Simulation summary

## anti-ReO3 copper nitride, substitutional tin impurity at the copper site, 1 in 24
HSE06 hybrid DFT results
theoretical maximum gap around the Fermi energy: 0.348 eV
theoretical HOMO-LUMO gap: 0.000 eV
observed: undoped Cu3N (anti-ReO3, Pm-3m): optical gap = 1.92 eV (UV-vis absorption)

## MgZn3Pt6Si2 (space group R3m)
PET-OMAD-S (machine-learned potential) results
ΔHf: -0.5 eV atom⁻¹

## A15 Nb3In, substitutional mercury impurity at the indium site, 1 in 8
DFT (PBEsol) results
electronic DOS in a window of about ±0.4 eV centered on the Fermi energy: 1.291 states/eV per atom

## Hf3RhCu2(110) slab (space group P4/mmm, tetragonal), 9.2 Å film
HSE12 results
electronic DOS in a window of about ±0.2 eV centered on the Fermi energy: 0.576 states/eV per atom

## La4InGa2 (space group R-3m), (10-11) surface, 8.9 Å film
r2SCAN meta-GGA results
surface formation energy: 0.8 J/m^2

## Hf2TaCo4Ge2Si2 (space group Imm2)
DFT (PBEsol) results
mean atomic volume: 14 Å³/atom

## MgAg2TeSe4 (space group Imma)
HSE06 hybrid DFT results
electronic DOS in a window of about ±0.4 eV centered on the Fermi energy: 0.142 states/eV per atom

## Mg6Ir (space group Cmcm, orthorhombic), neutral carbon interstitial, 42-atom cell
HSE06 hybrid DFT results
electronic DOS in a window of about ±0.4 eV centered on the Fermi energy: 0.355 states/eV per atom

## RhAl2 (space group P-62m), (10-10) surface, 18.4 Å film
HSE06 hybrid DFT results
theoretical band gap: 0.0 eV

## DyAgSi (space group P-62m, hexagonal)
DFT (PBEsol) results
mean atomic volume: 19 Å³/atom

## Sn6CuAg5 (space group R-3, rhombohedral)
DFT (PBEsol) results
remark: doubtful: the cell and its end members may not have kept one structure
mixing enthalpy with respect to P63/mmc SnCu and P63/mmc SnAg: 8.789 meV/atom

## CeSn(10-10) slab (space group P6_3/mmc, hexagonal), 7.5 Å film
HSE06 hybrid DFT results
remark: doubtful: the gap is so narrow that the bands may be crossed or inverted
theoretical band gap: 0.0 eV